First-principles data

- gupeiite (triiron silicide), Hf_{Fe} defect (next to 4 Fe and 4 Si), 1 in every 24 substituted: r²SCAN density of states N(E) averaged over approximately E_F ± 0.4 eV 0.670 states/eV per atom, spin polarisation of the electronic states near the Fermi level -44.43 %, total spin magnetic moment of the cell 51.71 Bohr magnetons, highest spin magnetic moment among all atomic sites 2.765 Bohr magnetons
- Ti3Pt (space group Pm-3n): optB88-vdW density of states N(E) averaged over approximately E_F ± 0.4 eV 1.275 states/eV per atom
- Mg₂Au₉Zn (space group P4/mmm), V_{Mg}× defect, 24-atom host supercell: GGA-PBEsol density of states N(E) averaged over approximately E_F ± 0.4 eV 0.305 states/eV per atom
- MnCu₂O₅ (space group C2/m): vdW-DF2 density of states N(E) averaged over approximately E_F ± 0.4 eV 0.539 states/eV per atom